Computed values

Calculations on a Ga atom (neighbours O at 1.79, 1.85, 1.86 and 1.99 Å; nearest metal Ga at 2.84 Å; 2.8 Å from the defect) at an O vacancy (charge +2; the missing O was bonded to 3 Ga; nearest metals Ga at 1.8 Å, Ga at 2.1 Å, Ga at 2.8 Å, In at 3.1 Å and Ga at 3.5 Å) in amorphous indium gallium oxide with an atomic In:Ga ratio of 1:2 with r2SCAN ΔSCF (remark: not checked against measurements; a learned potential made the glass; without the cell's charged background, about 0.2 eV higher per unit of positive charge) yield a XPS chemical shift ΔEb of the Ga 2p level relative to its mean in the defect-free film of 0.01 eV.